{"formula": "TaGeSb", "sg": "P4/nmm", "case": "(100) surface, 5.6 Å film", "xc": "LDA", "remark": "doubtful: it includes the strain energy of another functional's geometry", "surface energy σ [J/m^2]": 1.87}
{"formula": "intermetallic RuIr8 (110)", "sg": "I4/mmm, tetragonal", "case": "5.7 Å slab", "xc": "r²SCAN", "surface energy σ [J/m^2]": 3.12}
{"formula": "V4InGaC2 (vanadium indium gallium carbide)", "sg": "P-6m2, hexagonal", "case": "(11-20) slab, 5.9 Å slab", "xc": "HSE", "remark": "doubtful: it includes the strain energy of another functional's geometry", "surface energy σ [J/m^2]": 2.51}
{"formula": "intermetallic AuCu (110)", "sg": "Pm-3m, cubic", "case": "10.8 Å slab", "xc": "r2SCAN+SOC", "surface energy σ [J/m^2]": 1.18}
{"formula": "NaLiTe (sodium lithium telluride)", "sg": "P4/nmm, tetragonal", "case": "(100) slab, 9.0 Å slab", "xc": "WC", "remark": "doubtful: it includes the strain energy of another functional's geometry", "surface energy σ [J/m^2]": 0.41}
{"formula": "intermetallic VMoRu (101)", "sg": "P4/nmm, tetragonal", "case": "11.5 Å slab", "xc": "GGA-PBEsol", "surface energy σ [J/m^2]": 3.26}
{"formula": "Ag2MnCr2S6 (silver manganese chromium sulfide)", "sg": "C2/m, monoclinic", "case": "(010) slab, 15.4 Å slab", "xc": "HISS", "remark": "doubtful: it includes the strain energy of another functional's geometry", "surface energy σ [J/m^2]": 0.69}
{"formula": "Hf3Pd2NiGaAl2 (010)", "sg": "Amm2, orthorhombic", "case": "6.1 Å slab", "xc": "r2SCAN+rVV10", "surface energy σ [J/m^2]": 2.38}
{"formula": "intermetallic Sr2InSn (100)", "sg": "P21/m, monoclinic", "case": "6.2 Å slab", "xc": "MACE-MPA-0 (machine-learned potential)", "surface energy σ [J/m^2]": 0.53}
{"formula": "intermetallic Mn3Co5Ni2 (110)", "sg": "P4/mmm, tetragonal", "case": "6.9 Å slab", "xc": "MEAM (force field)", "remark": "not the ground state", "surface energy σ [J/m^2]": 1.90}
{"formula": "Mn2IrN", "sg": "P-6m2", "case": "(11-20) surface, 9.2 Å film", "xc": "MACE-MPA-0 (machine-learned potential)", "surface energy σ [J/m^2]": 2.39}
{"formula": "intermetallic NbCu2 (100)", "sg": "I4/mmm, tetragonal", "case": "6.8 Å slab", "xc": "LDA", "remark": "doubtful: it includes the strain energy of another functional's geometry", "surface energy σ [J/m^2]": 2.45}
{"formula": "intermetallic Zn2In3 (100)", "sg": "P4/mbm, tetragonal", "case": "10.8 Å slab", "xc": "HISS", "remark": "doubtful: it includes the strain energy of another functional's geometry", "surface energy σ [J/m^2]": 0.54}
{"formula": "Mg4NiCu", "sg": "P4/mcc", "case": "(101) surface, 4.0 Å film", "xc": "HSE", "remark": "doubtful: it includes the strain energy of another functional's geometry", "surface energy σ [J/m^2]": 0.99}
{"formula": "Ba3Ni2O6 (barium nickel oxide)", "sg": "I4/mmm, tetragonal", "case": "(101) slab, 3.8 Å slab", "xc": "BEEF-vdW", "remark": "doubtful: it includes the strain energy of another functional's geometry", "surface energy σ [J/m^2]": 0.64}
{"formula": "intermetallic Ir3Rh (100)", "sg": "I4/mmm, tetragonal", "case": "9.5 Å slab", "xc": "BLYP", "remark": "doubtful: it includes the strain energy of another functional's geometry", "surface energy σ [J/m^2]": 2.25}